Computed values

Within PBEsol+U, BaFeF4 (Cmc21) is found to have a static dielectric constant κ of 11.7.